{"formula": "Ca2Ir2In", "sg": "P4/mbm", "case": "(100)-oriented surface, t_film = 6.9 Å", "xc": "DFT (PBEsol)", "work function [eV]": 3.08}
{"formula": "Ta3NbC", "sg": "C2/m", "case": "(110)-oriented surface, t_film = 9.4 Å", "xc": "r²SCAN+SOC", "work function [eV]": 3.51}
{"formula": "CaMgPt2Al", "case": "thin film exposing the (100) face, t ≈ 10 Å, outermost Al atoms replaced with Ga", "xc": "DFT (r2SCAN)", "work function [eV]": 3.70}
{"formula": "Ti3WNi2", "sg": "P4/mmm", "case": "(110)-oriented surface, t_film = 8.7 Å", "xc": "DFT (PBEsol)", "work function [eV]": 4.40}
{"formula": "Sr3Ga4", "sg": "Immm", "case": "(100)-oriented surface, t_film = 6.4 Å", "xc": "hybrid DFT (HSE06)", "work function [eV]": 2.83}
{"formula": "Ba3Ca", "sg": "P4/mmm", "case": "(110) surface, 16.9 Å film", "xc": "DFT (r2SCAN)", "work function [eV]": 2.44}
{"formula": "Sc3Hf2ZrN6", "sg": "C2/m", "case": "(010)-oriented surface, t_film = 14.3 Å", "xc": "hybrid DFT (HSE06)", "work function [eV]": 2.40}
{"formula": "Pd3ZnIn2", "sg": "P4/mmm", "case": "(101)-oriented surface, t_film = 12.0 Å", "xc": "WC", "work function [eV]": 4.37}
{"formula": "PdAgSn4", "sg": "P4/mmm", "case": "(101)-oriented surface, t_film = 3.8 Å", "xc": "DFT (PBEsol)", "work function [eV]": 4.30}
{"formula": "IrCo8", "sg": "I4/mmm", "case": "(001)-oriented surface, t_film = 3.5 Å", "xc": "hybrid DFT (HSE06)", "remark": "doubtful: the cells may be in different spin or electronic states, so their differences needn't come from the stated change", "work function [eV]": 4.27}
{"formula": "Mn3N", "sg": "P-6m2", "case": "(11-20)-oriented surface, t_film = 6.4 Å", "xc": "DFT (r2SCAN)", "remark": "doubtful", "work function [eV]": 3.76}
{"formula": "indium monobismuthide", "case": "thin film exposing the (010) face, about 8 Å thick, orientation given in the ordered crystal's axes, with aluminum in place of the outermost indium", "xc": "DFT (r2SCAN)", "work function [eV]": 4.19}
{"formula": "Ru2CoNi2Al5", "sg": "P4mm", "case": "(110) surface, 4.2 Å film", "xc": "hybrid DFT (HSE06)", "work function [eV]": 4.77}
{"formula": "Ru7Co", "sg": "P-6m2", "case": "(11-20)-oriented surface, t_film = 4.0 Å", "xc": "DFT (PBEsol)", "work function [eV]": 4.50}
{"formula": "PtPd3Ni4", "sg": "I4/mmm", "case": "(100)-oriented surface, t_film = 9.4 Å", "xc": "AM05", "work function [eV]": 4.91}
{"formula": "Fe8Pt", "sg": "I4/mmm", "case": "(100)-oriented surface, t_film = 12.8 Å", "xc": "hybrid DFT (HSE06)", "work function [eV]": 3.81}
{"formula": "Hf2Se3", "sg": "P21/m", "case": "(010)-oriented surface, t_film = 7.3 Å", "xc": "HISS", "work function [eV]": 4.64}
{"formula": "L12 UIr3", "case": "(111)-oriented surface, t_film = 9.2 Å", "xc": "DFT (r2SCAN)", "work function [eV]": 4.16}
{"formula": "Sc2RuZn2", "sg": "I4/mmm", "case": "(110)-oriented surface, t_film = 4.5 Å", "xc": "hybrid DFT (HSE06)", "work function [eV]": 4.12}
{"formula": "Fe2CoPt3", "sg": "P2/m", "case": "(110) surface, 9.2 Å film", "xc": "hybrid DFT (HSE06)", "work function [eV]": 4.56}
{"formula": "Pt3SSe3Te2", "sg": "Cm", "case": "(010)-oriented surface, t_film = 5.8 Å", "xc": "DFT (PBEsol)", "work function [eV]": 5.00}
{"formula": "ScPd", "sg": "Cmcm", "case": "(110)-oriented surface, t_film = 9.4 Å", "xc": "hybrid DFT (HSE06)", "work function [eV]": 2.71}
{"formula": "Y2Ge3", "sg": "Immm", "case": "(001)-oriented surface, t_film = 4.2 Å", "xc": "DFT (PBEsol)", "work function [eV]": 2.60}
{"formula": "SrRhZn", "case": "(100) film, about 9 Å thick (on the ordered crystal's own axes), with Co for the outermost Rh", "xc": "HSE12s", "work function [eV]": 3.00}
{"formula": "VMo11", "sg": "Immm", "case": "(001)-oriented surface, t_film = 6.6 Å", "xc": "DFT (r2SCAN)", "work function [eV]": 4.81}
{"formula": "Sc2NiAl", "sg": "P4/mmm", "case": "(110)-oriented surface, t_film = 9.1 Å", "xc": "DFT (LDA)", "work function [eV]": 3.88}
{"formula": "Ra2AuO3", "case": "thin film exposing the (001) face, about 13 Å thick, orientation given in the ordered crystal's axes, with calcium in place of the outermost radium", "xc": "hybrid DFT (HSE06)", "work function [eV]": 2.91}
{"formula": "NaCl-type cerium monoantimonide", "case": "(001)-oriented surface, t_film = 6.3 Å", "xc": "DFT (PBEsol)", "work function [eV]": 3.67}
{"formula": "BaMn2C2", "sg": "I4/mmm", "case": "(101)-oriented surface, t_film = 10.2 Å", "xc": "DFT (r2SCAN)", "remark": "doubtful", "work function [eV]": 3.67}
{"formula": "ScIr2Ga4", "sg": "R-3m", "case": "(0001)-oriented surface, t_film = 13.8 Å", "xc": "hybrid DFT (HSE06)", "work function [eV]": 3.99}
{"formula": "BaFeCoP2", "sg": "I-4m2", "case": "(100)-oriented surface, t_film = 7.4 Å", "xc": "DFT (r2SCAN)", "remark": "doubtful", "work function [eV]": 3.64}
{"formula": "V2Pd5", "sg": "C2/c", "case": "(001)-oriented surface, t_film = 7.0 Å", "xc": "TASK", "remark": "doubtful", "work function [eV]": 3.94}